Simulation summary

Q: What does LDA give for rock salt-type ZnO:Be (16.7% of cations) (unstressed, disorder represented by a single Zn₄₀Be₈O₄₈ quasirandom cell) (remark: the same calculation in HSE06 missed its lab check)?
A: The calculated bandgap (counting any defect levels) is 1.5 eV.

Task: estimate the PBEsol result for rock salt-type GaN:Er (16.7% of cations) (unstressed, disorder represented by a single Ga₄₀Er₈N₄₈ quasirandom cell) (remark: not checked against measurements).
Answer: cell length a 4.404 Å

Task: estimate the r2SCAN+rVV10 result for polar orthorhombic (Pca21) ZrO2 with Sc on 12.5% of the cation sites and F on 6.25% of the anion sites (stress-free, one quasi-random Zr28Sc4O60F4 cell, single domain, axis 1 the long one and 3 along the polarization as counted from fluorite) (remark: not checked against measurements).
Answer: e33 piezoelectric coefficient -1.33 C/m2, e31 piezoelectric coefficient -1.45 C/m2, e32 piezoelectric coefficient -1.68 C/m2, e15 piezoelectric coefficient -0.28 C/m2 and e24 piezoelectric coefficient 0.59 C/m2

Task: estimate the PBE0-D3(BJ) on r2SCAN+rVV10 geometries result for the reaction Si-O + HBr → Si-Br + H-O of one molecule with one Si-O bond in amorphous porous organosilicate (SiCOH) with a 2:3 molar ratio of methyl groups to silicon (Si₂₇C₁₈O₄₅H₅₄ structural model) (a single typical 1.62 Å bond between the attacked Si (bound to 3 O, 1 C) and the leaving O (bound to 2 Si, bond angle 141°)) (remark: the same calculation in r2SCAN+rVV10 missed its lab check on reaction energies; the glass is a bond-switching model).
Answer: reaction energy relative to the gas-phase molecule and the pristine glass (negative = exothermic) 0.34 eV

Task: estimate the harmonic transition-state theory on RPBE//rev-vdW-DF2 result for the reaction Me-amd* + HCOOH* → HMe-amd* + HCOO* on Cu(111) (HMe-amd: N,N'-dimethylacetamidine, Me-amd: N,N'-dimethylacetamidinate).
Answer: log10 of the forward rate constant in s⁻¹ at 200 °C, per site at unit coverages 9.3, log10 of the forward rate constant in s⁻¹ at 300 °C, per site at unit coverages 9.7, log10 of the forward rate constant in s⁻¹ at 400 °C, per site at unit coverages 9.9 and log10 of the backward rate constant in site⁻¹ s⁻¹ at 300 °C and unit coverages 6.6

Task: estimate the r2SCAN+rVV10 result for the reaction O-[C3H9Si]* + HfCl4 → O-HfCl3* + [C3H9Si]Cl at a full inhibitor layer of (dimethylamino)trimethylsilane (bound by SiMe3(NMe2) + H* → SiC3H9* + C2H7N; 2.5 per nm²) on a-Si₂N₂O surface with 1.7 NH₂ nm⁻², 3.4 OH nm⁻² and 3.4 NH nm⁻² (lateral cell area: 1.18 nm²) (remark: one patch of a glass that a learned potential made; the slab has a lower form).
Answer: dTS(Si–Cl), reacting atoms 2.32 Å, dTS(Hf–O), reacting atoms 2.22 Å, dTS(Si–O), reacting atoms 2.30 Å and dTS(Hf–Cl), reacting atoms 2.59 Å

Task: estimate the PBE0-D3(BJ)//ωB97X-D3(BJ) result for the gas-phase reaction H2O + SiH(OSiH3)3 → H2 + Si(OH)(OSiH3)3 (second reactant: a molecular model of a hydride; surface modeled: silica) (remark: not checked against measurements).
Answer: activation enthalpy ΔH‡ at 298 K for the singlet pathway from isolated reactants 125.8 kJ mol⁻¹

Task: estimate the HSE06 on r2SCAN geometries result for an O atom (bonded to 2 In and 1 Ga at 1.86 to 2.09 Å) in amorphous InGaZnO₄ with a low mass density of 4.75 g cm⁻³ (melt-quench model no. 2, without defects) (remark: such values missed their lab check; a learned potential made the glass).
Answer: nuclear quadrupole coupling constant C_Q of ¹⁷O 4.54 MHz

Q: What does DD-PBE0 on HSE06 geometries give for a boron–vacancy defect pair (B_Si–V_Si) in zincblende Si₀.₅Ge₀.₅ (space group F4̄3m) (an ordered alloy, charge -1, spin 1, about Cs symmetry, nucleus: Si with 4 Ge at 2.40 to 2.42 Å, 4.44 Å from the atom with the most spin, mean of 2 alike) (remark: the isotropic part lacks core polarization)?
A: The ²⁹Si isotropic hyperfine coupling constant is -12.3 MHz and the ²⁹Si anisotropic HFCC A_aniso (A∥ = A_iso + 2A_aniso) is -2.94 MHz.

Q: What does HSE06 on r2SCAN geometries (VASP) give for Si on In's site at the coherent twin boundary on (111) in InP (space group F4̄3m) (polar rotation twin boundary, defect charge +1, with respect to the same defect in the bulk on the lower-energy side) (remark: not checked against measurements; uncertain by about 0.005 eV from the potential step across the fault)?
A: The relative energy of the site in a hexagonally stacked layer 1.3 Å from the fault centre towards the anion-terminated face is 0.034 eV and the segregation energy in a cubic-stacked layer 2.1 Å from the fault centre towards the cation face is -0.011 eV.

Q: What does scalar-relativistic LDA give for the isolated neutral Li–O diatomic system (lowest-lying state found, measured from the free-atom dissociation limit) (remark: not checked against measurements)?
A: The interaction energy ΔE_int at 0.6 Å is 38.18 eV, the interaction energy ΔE_int at 0.7 Å is 24.42 eV, the interaction energy ΔE_int at 0.8 Å is 14.75 eV, the interaction energy ΔE_int at 0.9 Å is 7.611 eV, the interaction energy ΔE_int at 1 Å is 2.779 eV and the interaction energy ΔE_int at 1.1 Å is -0.296 eV.

Q: What does HSE06 on r2SCAN geometries give for an In atom (neighbours O at 1.98, 2.10, 2.10, 2.28 and 2.56 Å; nearest metal Ga at 3.08 Å; 2.72 Å from the defect) at an O vacancy holding one H (charge 0; as H on metal; the missing O was bonded to 3 In and 1 Ga; nearest metals In at 2.2 Å, Ga at 2.5 Å, In at 2.7 Å, In at 2.9 Å and Zn at 3.4 Å) in a-In–Ga–Zn–O with cation ratio In:Ga:Zn = 5:1:6 (remark: a learned potential made the glass; it may ionize in a larger cell; this form is never the stable one in HSE06)?
A: The s-orbital spin population in the atom's PAW sphere is 0.003 electrons, the l = 1 projected spin population in the atom's PAW augmentation sphere is 0.001 electrons and the l = 2 spin population in the atom's PAW augmentation sphere is 0.000 electrons.